First-principles data

Formula; Symmetry; System; Method; Remark; Result
NbNi2Ir; Cmcm; -; r²SCAN; -; "zz component of the Ir electric-field-gradient tensor in its principal axis system 12.7 ×10²¹ V/m²; asymmetry parameter of the electric field gradient at Ir 0.71; absolute value of the nuclear quadrupole coupling constant of iridium 250 MHz; max. NQR freq. (Ir) 135 MHz"
9R perovskite BaSiO3; -; K_Ba, Wyckoff 6c, x = 0, y = 0, z = 0.21, in the chemical potential limit that most favors the defect; r2SCAN with HSE06 band edges; further charges may be stable; defect formation enthalpy with the Fermi energy at midgap -0.57 eV
Th3P4-type Hf3N4; -; Hf-site vanadium; r2SCAN with HSE06 band edges; -; charge-state transition level (1-/2-) under the CBM 0.12 eV
CuTi4Se8; F-43m, #216; -; r²SCAN; -; "T_Curie 28 K; Dsw 460 meV Å²; exchange stiffness constant 0.41 pJ/m"